DFT results

Within ωB97X-D3(BJ), the SiBr4 + H2O2 → SiBr3OOH + HBr TS (protolysis, gas phase) (along the singlet reaction coordinate) is found to have a length of the breaking Si–Br bond of 2.77 Å, a Mayer bond order of the scissile silicon–bromine bond of 0.50, a length of the breaking H–O bond of 1.12 Å, a Mayer bond order of the scissile hydrogen–oxygen bond of 0.55, a forming Si–O bond length of 1.80 Å and a BO_Mayer(Si–O) of the forming bond of 0.90.